Computed values

When a C atom (bonded to 3 H and C; one of 2 alike) of intact adsorbed iPrOH on clean Rh(111) (adsorbed at an areal density of 1.01/nm²) is calculated with r2SCAN+rVV10, the d$_{min}$(C–H) is 1.09 angstrom, the largest bonded C–H distance is 1.10 angstrom, the C–C bond length is 1.51 angstrom and the height relative to the topmost heavy atom of the surface before adsorption is 3.3 angstrom.

When the gas-phase silylation Ru(C2H5)Cp(CO)2 + Si2H6 → Ru(SiH3)Cp(CO)2 + SiH3CH2CH3 is calculated with PW6B95-D3(BJ)//ωB97X-D3(BJ) (remark: not checked against measurements), the enthalpy of reaction at 298 K is -117.3 kJ/mol.

We ran rev-vdW-DF2 on HfF$_{4}$ adsorbate on the unpassivated Ta-terminated θ-TaN(0001) surface (non-dissociative adsorption, θ = 1.12 nm⁻²) (remark: the same calculation in r2SCAN+rVV10 missed its lab check; the surface is metastable, as it has a lower form; at best metastable, as a reacted form is lower in r2SCAN+rVV10) and found that its E$_{ads}$ (negative for stable adsorption) is -1.76 eV.

We ran ωB97M-V//r2SCAN+rVV10 on hexafluorobutadiene adsorbed on amorphous HfO2 with 6.7 OH per nm² (non-dissociative adsorption, θ = 0.84 nm⁻²) (remark: not checked against measurements; one small patch, and a learned potential made the glass) and found that its E$_{ads}$ (negative for stable adsorption) is -0.83 eV.

We ran r2SCAN on an In atom (bonded to 5 O; 3.57 Å from the defect) at an O vacancy holding one H (charge +1; as H on metal; the missing O was bonded to 3 In; nearest metals In at 2.0 Å, In at 2.1 Å, In at 2.2 Å, In at 3.7 Å and In at 3.7 Å) in a-InGaO (In:Ga = 3:1) (remark: not checked against measurements; a learned potential made the glass; without the cell's charged background, about 0.2 eV higher per unit of positive charge; with the core hole its sign may differ) and found that its In 1s binding energy shift in the initial-state approximation, relative to the In mean in the pristine film is -0.06 eV and its In 1s BE shift (initial state only, same atom, defective minus pristine) is 0.16 eV.

When a surface Ti atom (bonded to 5 N, and to S of the adsorbate; 0.1 Å below the adsorbate-free surface's top heavy atom) beside intact adsorbed MeSH on bare TiN(100) surface (adsorbed at an areal density of 0.86/nm²) is calculated with RPBE ΔSCF on r2SCAN+rVV10 geometries (remark: its lab check passed, but had no case like this; its calibration, in a metal, may not carry over), the titanium 2p3/2 electron binding energy below the Fermi level after calibration against a single experimental peak is 454.80 eV.

When C15 ScAl$_{2}$ is calculated with LAK (remark: not checked against measurements), the ballistic conductance per unit area across the (001) plane is 0.528 ×10¹⁵ S/m², the ballistic conductance per unit area across the (110) plane is 0.544 ×10¹⁵ S/m², the ballistic conductance per unit area across the (111) plane is 0.544 ×10¹⁵ S/m² and the ballistic conductance per area, mean over all planes is 0.543 ×10¹⁵ S/m².

We ran HSE06 ΔSCF on r2SCAN geometries on $\mathrm{Al_{i}}$ in wurtzite aluminum nitride [P6$_{3}$mc] (charge -1, atom: N with 5 Al at 1.80 to 2.07 Å, 1.8 Å from the defect) (remark: such values missed their lab check) and found that its N 1s binding energy shift with respect to the pristine bulk is -0.93 eV.

We ran ωB97M-V//ωB97X-D3(BJ) on the gas-phase dissociative ionization e⁻ + NEtMe → NEt⁺ (rearranged) + CH3 + 2 e⁻ (parent molecule: ethylmethylaminyl radical) (remark: not checked against measurements) and found that its thermodynamic threshold energy at 0 K is 10.02 eV.

When $\mathrm{F_{C}}$ in 4H-silicon carbide [P6$_{3}$mc] (4H phase, F displaced from the C h site on relaxation, +1 charge state, 1×10²⁰ defects per cm³, without scattering by free carriers, isotropic average) is calculated with r2SCAN + T-matrix and Boltzmann transport (remark: this method missed its lab check on dopants that give free carriers; the defect's scattering is probably a little low), the κ$_{lat}$ at 300 K with the defect modeled as a pure force-constant perturbation is 173 W m⁻¹ K⁻¹.

When a vacancy of O next to a vacancy of O in Si2N2O [Cmc21] (charge +1, spin 1/2, about Cs symmetry, nucleus: Si with 3 N at 1.69 to 1.70 Å, with the most spin, mean of 2 alike) is calculated with PBEsol on HSE06 geometries (remark: this charge is never the stable one; the isotropic part lacks core polarization), the ²⁹Si a$_{iso}$ is -164 MHz and the anisotropic ²⁹Si hyperfine constant b (A∥ = a + 2b) is -20.0 MHz.

When the reaction SiH3I* → SiH2I* + H* on Cu(111) is calculated with r2SCAN+rVV10//rev-vdW-DF2 (remark: not checked against measurements), the energy of reaction with all species adsorbed separately is -0.71 eV.

We ran scalar-relativistic CCSD(T) on a pair of neutral Ti and V atoms in vacuum (zero of energy at infinitely separated atoms, lowest electronic state obtained) (remark: not checked against measurements) and found that its two-body interaction energy at 1.2 Å separation is 19.32 eV, its two-body interaction energy at 1.3 Å separation is 10.22 eV and its two-body interaction energy at 1.4 Å separation is 4.364 eV.

When the reaction O-Zr(NMe2)3* → O-ZrH(NMe2)2* + MeN=CH2 (β-hydride elimination; following O-H* + Zr(NMe2)4 → O-Zr(NMe2)3* + HNMe2; the grafted Zr is bonded to one O and one OH of the surface) on low-cristobalite SiO$_{2}$(101) with 4.9 single silanol groups per square nanometre (1.63 nm² simulation cell) is calculated with ωB97M-V//r2SCAN+rVV10 (remark: not checked against measurements), the E$_{act}$ is 1.68 eV, the reverse reaction barrier relative to the adsorbed product state is 0.43 eV and the energetic span δE, max(E$_{j}$ − E$_{i}$) with state j after state i, desorption included is 2.31 eV.

We ran r2SCAN ΔSCF on the mean line of the regular N atoms inside the electrode in a stack of sandwich of non-crystalline Al$_{2}$O$_{3}$ between TaN(001) slabs (oxygen content raised by 4.8 atoms per nm²) (remark: one small model of the interface; the stack has a lower, rebuilt form) and found that its N 1s CEBE (zero at E$_{F}$, scale calibrated to one measured line) is 398.15 eV.

When missing oxygen atom in the amorphous Ga$_{2}$O$_{3}$ network (number of atoms: 180, sample index: 6) is calculated with DD-PBE0 + transition-state theory with r2SCAN prefactors (remark: a learned potential made the glass; not checked against measurements; corrected for the glass's own relaxation), the log10 D (cm²/s) at 100 °C, E$_{F}$ at the CBM, with trapping in charge state 0 is -43.3, the log10 D (cm²/s) at 200 °C, E$_{F}$ at the CBM, with trapping in charge state 0 is -34.3, the log10 D (cm²/s) at 300 °C, E$_{F}$ at the CBM, with trapping in charge state 0 is -28.4 and the log10 D (cm²/s) at 400 °C, E$_{F}$ at the CBM, with trapping in charge state 0 is -24.3.

We ran harmonic transition-state theory on RPBE//rev-vdW-DF2 on SiBr_ad → Br_ad + Si_ad on the Si termination of C54-TiSi$_{2}$(111) (remark: the surface itself rearranges) and found that its base-10 logarithm of the per-site reverse rate constant in s⁻¹ at 300 °C and unit coverages is 9.4.

We ran ωB97M-V//PBE0-D3(BJ) on the gas-phase reaction GeF4(C2H4) → GeF4 + C2H4 (remark: not checked against measurements; a ligand is only loosely held) and found that its bond-breaking enthalpy at 298 K is 9.7 kJ/mol, its Gibbs free energy of reaction at 298 K and 1 bar is -20 kJ/mol, its Gibbs free energy of reaction at 500 K and 1 bar is -44 kJ/mol and its Gibbs free energy of reaction at 700 K and 1 bar is -67 kJ/mol.

When the gas-phase reaction Rh(allyl)(CO)2 + H2 → RhH(CO)2 + propene is calculated with PBE0-D3(BJ) (remark: not checked against measurements), the reaction enthalpy at 298 K is 103.3 kJ/mol and the ΔS(298 K, 1 bar) for the reaction is 75 J/(mol K).

When the gas-phase reaction WCl5(OSiMe3) → WCl5 + OSiMe3 is calculated with ωB97M-V//PBE0-D3(BJ) (remark: not checked against measurements; unsure, as CCSD(T) disagrees; spin-orbit coupling is treated only roughly), the bond-breaking enthalpy at 298 K is 316.1 kJ/mol, the Gibbs free energy of reaction at 298 K and 1 bar is 260 kJ/mol, the Gibbs free energy of reaction at 500 K and 1 bar is 220 kJ/mol and the Gibbs free energy of reaction at 700 K and 1 bar is 180 kJ/mol.

We ran PBE0-D3(BJ)//ωB97X-D3(BJ) on gaseous GaH3(NMe3) (name: trihydrido(trimethylamine)gallium) (remark: not checked against measurements; the ion is at best metastable) and found that its vertical detachment energy (VDE) of the anion as a loosely bound fragment complex is 1.08 eV.

When the initial uptake of tricarbonyl(trimethylenemethane)ruthenium after the inhibitor 1,2,4-triazole (100 Pa; a full layer wherever it stays) on bare Ru(0001) versus methylated amorphous SiO2 (a model of SiOCH), with 2.8 Si-CH3 and 1.4 OH per nm² (precursor at 10 Pa) is calculated with transition-state theory on optB88-vdW//r2SCAN+rVV10 (no better than guessing on published processes) (remark: r2SCAN+rVV10 missed its lab check on sticking probabilities; first steps on ideal surfaces, not a film's selectivity; one patch of a glass that a learned potential made; the slab may have a lower form; this approach missed its lab check on selectivity; uptake on Ru(0001) may be too high; uptake on SiOCH may be too low), the base-10 logarithm of the uptake rate on Ru(0001) relative to SiOCH at 150 °C is 0.0.

When fluorine incorporated in place of oxygen in an amorphous oxide of In, Ga and Zn in the atomic ratio 4:1:1 (charge +1, as a fluoride ion, with F bonded to In at 2.26 Å, In at 2.26 Å, Zn at 2.32 Å) is calculated with r2SCAN (remark: a learned potential made the glass), the harmonic frequency of the defect's highest localized mode with the host clamped is 281 1/cm and the AIM charge q(F) of that atom is -0.80 e.

We ran r2SCAN with spin–orbit coupling on hexagonal AlPtHf [P$\bar{6}$2c] (r2SCAN-optimized geometry) and found that its product of bulk resistivity and electron mean free path for current along a, with constant mean free path is 62.5 ×10⁻¹⁶ Ω m², its (ρ₀λ)_c, constant mean free path is 21.0 ×10⁻¹⁶ Ω m² and its ρλ product (constant mean free path, from the direction-averaged conductivity) is 37.7 ×10⁻¹⁶ Ω m².